First-principles data

According to DFT-r2SCAN, tetragonal Zn2CuNi12Ta [I4/mmm] has a compression modulus of 207 GPa.

At the r2SCAN+rVV10 level, monoclinic SnAl3CdAs5 [P21] shows a compression modulus of 69 GPa.

According to DFT-r2SCAN, orthorhombic Cs10P2Te3 [Cmmm] has a compression modulus of 12 GPa.

At the DFT-r2SCAN level, Ba8NiPt7Si8 [R3] shows a compression modulus of 79 GPa.

At the DFT-r2SCAN level, tetragonal Al2SrLi2O2N2 [P42/m] shows a compression modulus of 116 GPa.

At the DFT-r2SCAN level, monoclinic SnLi2GeS4 [Cm] shows a compression modulus of 31 GPa.

At the r2SCAN+rVV10 level, Cs6Ta5NbBrF35 [P1] shows a compression modulus of 18 GPa.

At the r2SCAN+U level, trigonal VMn7Sr8Se8O48 [P312] shows a compression modulus of 117 GPa.

According to r2SCAN+rVV10, Cs2Mg2(NH2)Br5 [Amm2] has a compression modulus of 18 GPa.

According to DFT-r2SCAN, tetragonal ZrBaO3 [I4/mcm] has a compression modulus of 161 GPa.

According to r2SCAN+U, triclinic AuCu16Gd7O32 [P1] has a compression modulus of 161 GPa.

According to DFT-r2SCAN, tetragonal AlGa2Mn5 [I4/mmm] has a compression modulus of 72 GPa.

According to DFT-r2SCAN, tetragonal Ti2BaRb2O6 [I4/mmm] has a compression modulus of 76 GPa.

According to r2SCAN+rVV10, orthorhombic Be4MgSe2S3 [Imm2] has a compression modulus of 83 GPa.

According to DFT-r2SCAN, trigonal Cu6Dy4S9 [P-3m1] has a compression modulus of 71 GPa.

At the DFT-r2SCAN level, Zr2MoMnGe2 [P-4m2] shows a compression modulus of 147 GPa.